First-principles data

| compound | space group | system | method | remark | result | experiment |
|---|---|---|---|---|---|---|
| Ba3MgGe2 | Ibam | (010) surface, 23.0 Å film | DFT (PBEsol) | - | E_surf 0.43 J/m^2 | - |
| rhombohedral ordered In0.25Ga0.75As0.75Sb0.25 | R3m | Cd at the Ga position (CdGa) (site 1 of 3), 1 of 12 replaced | r2SCAN+D3(BJ)+SOC | - | density of states within about 0.4 eV of the Fermi energy 0.080 states/eV per atom | - |
| hexagonal Co3CaB2 | P6/mmm | neutral interstitial C (C_{i}), 36-atom supercell | hybrid DFT (HSE06) | - | density of states within about 0.4 eV of the Fermi energy 0.187 states/eV per atom | - |
| tetragonal AlRu4Nb3 (110) | P4/mmm | slab thickness = 4.3 Å | r2SCAN+SOC | - | work function 4.51 eV | - |
| tetragonal Sn2BaGe2 | I4/mmm | - | HSE12 | - | density of states within about 0.4 eV of the Fermi energy 0.305 states/eV per atom | - |
| triclinic Nb2Ti2C3 | P-1 | neutral Ti-on-Nb antisite (TiNb), 28-atom supercell | hybrid DFT (HSE06) | - | density of states within about 0.4 eV of the Fermi energy 0.305 states/eV per atom | - |
| orthorhombic ordered In0.4Ga0.2Al0.4As (010) | Imm2 | slab thickness = 8.3 Å | HISS+SOC | - | calculated band gap Eg 1.87 eV | - |
| monoclinic AsSe2 | C2/m | nanosheet, 3-layer stack | DFT (LDA) | - | EA 4.43 eV | - |
| monoclinic Ga6Fe6Sc | C2/m | Al at the Ga position (AlGa) (site 2 of 3), 1 of 12 replaced | PBEsol+DMFT | - | highest long-lived on-site d-electron moment in the paramagnetic (PM) phase 1.511 μB; largest instantaneous d-shell magnetic moment 2.191 μB | - |
| rhombohedral NbCaO3 | R3c | Ag at the Ca position (AgCa), 1 of 6 replaced | r2SCAN+rVV10 | - | substitutional energy 4.09 eV | - |
| FePd5Sb | P4/mmm | Os substituting for Fe, 1 in 4 | DFT (LDA) | doubtful: it includes the strain energy of another functional's geometry | substitutional energy 1.70 eV | - |
| monoclinic Ga2Zn3Ag2 | C2/m | - | GAM | doubtful: it includes the strain energy of another functional's geometry | formation enthalpy 0.01 eV/atom | - |
| orthorhombic calcium orthostannate | Pbam | Nb at the Sn position (NbSn), 1 of 4 replaced | DFT (r2SCAN) | doubtful: differences from other cells or methods may come from unequal k-meshes, smearings or other settings | maximum site-projected spin moment 0.491 μB | - |
| La14InAl | P4/mmm | neutral O interstitial, 32-atom cell, from the pure elements | hybrid DFT (HSE06) | doubtful: it includes the strain energy of another functional's geometry | E_f -5.44 eV | - |
| tetragonal Pb2IrCoNb2 | P-4m2 | - | DFT (PBEsol) | - | G_VRH 59.10 GPa; Hill Young's modulus EH 158.3 GPa; ΔE_mix vs. F-43m NbIrPb and F-43m NbCoPb 13.94 meV per atom; νH 0.340; polycrystalline P-wave velocity 4.451 km/s; speed of sound (shear waves, polycrystal) 2.193 km/s | - |
| trigonal silicon monotelluride | P-3m1 | - | hybrid DFT (HSE06) | - | calculated band gap Eg 0.00 eV | SiTe (amorphous): optical gap = 1.24 eV (mobility edge to mobility edge transition, pump-probe reflectivity) |